amorphous Al2O3 with F (rearranged, 0.9 O replaced per nm², 2 F added per O removed) (lateral cell area of 1.11 nm²) was studied in r2SCAN+rVV10 (remark: one patch of a glass that a learned potential made), where its initial mean Bader charge of surface Al later bonded to 1 added F equals 2.59 e, its mean net atomic charge (Bader) after modification, surface Al with 1 added F neighbors equals 2.60 e, its mean bond length before surface modification of the Al–F and Al–O backbonds that stay unbroken (surface Al that binds 1 of the added F atoms) equals 1.813 Å and its average length of intact back bonds to F and O after modification, for surface Al bonded to 1 added F equals 1.791 Å.
the elementary step MoO(OH)I2* + * → MoO2I2* + H* on Mo(111) was studied in rev-vdW-DF2 (remark: the barrier may be far too high, as the path may not begin at the reactant's lowest pose), where its TS O···H distance (bond cleavage) equals 1.29 Å, its ν‡ (magnitude of the imaginary frequency, fixed slab) equals 1464 cm^-1, its transition-state net Bader charge of the adsorbate equals -1.80 e and its E_ZPE(TS) − E_ZPE(IS) equals -0.17 eV.
The point defect S_O in α-quartz SiO2 (P3221) (M_tot = 1 μ_B at q = +1, M_tot = 0 μ_B at q = 0) was studied in HISS (remark: such values missed their lab check), where its photon energy of vertical emission on electron capture at charge +1, if radiative equals 5.58 eV, its vertical defect-to-conduction-band transition energy, initial charge 0 equals 7.88 eV, its vertical transition energy for radiative hole capture, initial charge state 0 equals 1.10 eV and its vertical valence-band-to-defect transition energy, initial charge +1 equals 3.40 eV.
An O atom (bonded to 2 In, 1 Ga and 1 Zn at 1.98 to 2.29 Å) in low-density amorphous InGaZnO4 (5.53 g/cm³) (melt-quench model no. 1, without defects) was studied in HSE06 on r2SCAN geometries (remark: such values missed their lab check; a learned potential made the glass), where its nuclear quadrupole coupling constant C_Q of ¹⁷O equals -2.60 MHz.